Computed values

When the yttrium monocarbide (010) surface (space group C2/m, no. 12) (5.2 Å film) is calculated with PBEsol, the work function is 3.2 eV.
We ran PBEsol on the Ru2BaGe2 (100) surface (space group Fddd, no. 70) (6.3 Å film) and found that its work function is 3.8 eV.
We ran LDA on the AlCuCo (100) surface (space group P21/m, no. 11) (3.8 Å film) and found that its work function is 4.4 eV.
We ran optB88-vdW on a (100)-cut slab of PdTi (about 11 Å thick, with Ni for the outermost Pd) and found that its work function is 4.3 eV.
When the (10-10) surface of Ti2FeAl3 (space group P63/mmc) (13.1 Å film) is calculated with r²SCAN (remark: doubtful), the work function is 4.0 eV.
When the (100) surface of Pd6CuAs (space group I4/mmm) (10.1 Å film) is calculated with PBEsol, the work function is 5.1 eV.
We ran PBEsol on the (110) surface of Zr5TaZn4 (space group P4/mmm) (9.4 Å film) and found that its work function is 4.1 eV.
When the CoZrSi (100) surface (space group Pnma, no. 62) (16.0 Å film) is calculated with rev-vdW-DF2, the work function is 4.9 eV.